Computed values

HISS run on K2RbP [Fm-3m], (110) surface plane, 8.4 Å film (remark: doubtful: it includes the strain energy of another functional's geometry) finished: E_surf = 0.33 J/m^2
DFT (PBEsol) run on V2Mg2O7 [C2/m], (110) surface plane, 10.1 Å film finished: E_surf = 0.62 J/m^2
MACE-MPA-0 (machine-learned potential) run on MgCa5S6 [C2/m], (010) surface plane, 5.9 Å film finished: E_surf = 0.97 J/m^2
GAM run on HfMgN2 [R-3m], (10-10) surface plane, 4.6 Å film (remark: doubtful: it includes the strain energy of another functional's geometry) finished: E_surf = 2.71 J/m^2
hybrid DFT (HSE06) run on TlGdTe2 [R-3m], (11-20) surface plane, 8.8 Å film (remark: doubtful: it includes the strain energy of another functional's geometry) finished: E_surf = 0.44 J/m^2
hybrid DFT (HSE06) run on scheelite VScO4, (001) surface plane, 5.3 Å film finished: E_surf = 0.47 J/m^2
PET-OMat-S (machine-learned potential) run on Ti3AsSe3 [P63/m], (0001) surface plane, 7.0 Å film finished: E_surf = 0.80 J/m^2
DFT (LDA) run on SrSiO3 [Pna21], (010) surface plane, 5.6 Å film (remark: doubtful: it includes the strain energy of another functional's geometry) finished: E_surf = 0.75 J/m^2
DFT (PBEsol) run on Sn2Pd4Ca3 [C2/m], (010) surface plane, 4.5 Å film finished: E_surf = 0.97 J/m^2
PET-OMat-S (machine-learned potential) run on MgSc4Ag5 [P4/mmm], (110) surface, 9.4 Å film finished: E_surf = 0.96 J/m^2
DFT (LDA) run on Zn3Se2Te [P63mc], (10-10) surface plane, 10.6 Å film (remark: doubtful: it includes the strain energy of another functional's geometry) finished: E_surf = 0.44 J/m^2
DFT (PBEsol) run on Zn5Pt6Zr [Cmmm], (010) surface plane, 12.0 Å film finished: E_surf = 1.86 J/m^2